DFT results

[DFT-HSE06] cubic Hf3SiO8 [P-43m], using the Hf3GeO8 cell parameters: computed E_gap = 5.92 eV
[DFT-HSE06] rhombohedral Sr2ZnAl [R3m]: computed E_gap = 0.00 eV
[DFT-HSE06] orthorhombic CaO2 [Pna2_1]: computed E_gap = 5.83 eV
[PBE0] monoclinic Cu2ZnSiSSe3 [Cm], (001) biaxial strain, ε = +1.6%: computed E_gap = 2.34 eV
[HSEsol] rhombohedral CuGaSi2O6 [R32]: computed E_gap = 1.78 eV
[optB88-vdW] InAl4NAs4 [Imm2]: computed E_gap = 0.48 eV
[DFT-HSE06] monoclinic VP4 [C2/c], (100) biaxial strain, ε = -1.6%: computed E_gap = 0.00 eV
[DFT-HSE06] orthorhombic Ca2SnSe2S2 [Pbam]: computed E_gap = 1.25 eV
[DFT-r2SCAN] YScAl4 [F-43m]: computed E_gap = 0.00 eV
[GW (G₀W₀@HSE06)] monoclinic Cu2InGaO4 [C2/m]: computed E_gap = 2.31 eV
[r2SCAN+D3(BJ)] monoclinic BiSbSeTe2 [P2/m], +1.5% [010] uniaxial strain: computed E_gap = 0.29 eV
[OFR2] orthorhombic Sc2Si [Cmcm]: computed E_gap = 0.00 eV
[SCAN0] tetragonal In2BiP [P-4m2] (remark: doubtful: the k-mesh, or the interpolation on it, may be too coarse): computed E_gap = 0.52 eV
[DFT-HSE06] Ga2Al3P3As2 [Imm2], on the lattice of Ga2Al3P3Sb2: computed E_gap = 2.08 eV
[DFT-r2SCAN] orthorhombic HfPbGe2O8 [Cmmm]: computed E_gap = 1.42 eV
[optB88-vdW] cubic IrRhAl2 [Fm-3m]: computed E_gap = 0.00 eV
[r2SCAN+D3(BJ)] In4AlP4As [Imm2], +1.5% biaxial strain in the (010) plane: computed E_gap = 1.13 eV
[rev-vdW-DF2] tetragonal PdNiGe [P4/nmm], (110) biaxial strain, ε = +1.5%: computed E_gap = 0.00 eV
[r2SCAN+rVV10+SOC] rhombohedral Mg2Pb2SnS5 [R3m], -1.2% [0001] uniaxial strain: computed E_gap = 0.35 eV
[DFT-HSE06] hexagonal Hf5Zn [P-62m]: computed E_gap = 0.00 eV
[DFT-HSE06] TiW2CN2 [Cm]: computed E_gap = 0.00 eV
[HISS] cubic Ba4N3F [Pm-3m]: computed E_gap = 0.00 eV
[DFT-HSE06] ZnCd2S3 [Cmc21]: computed E_gap = 2.54 eV
[HSE12] rhombohedral In2Ga2N3Sb [R3m], under 4 GPa: computed E_gap = 0.00 eV